{"formula": "Y3BiO4Se2", "sg": "Amm2", "xc": "DFT (PBEsol)", "aggregate compressional wave velocity VP [km s⁻¹]": 4.478, "transverse wave speed cT in a polycrystalline solid [km s⁻¹]": 2.274, "ΘD (elastic) [K]": 293.0}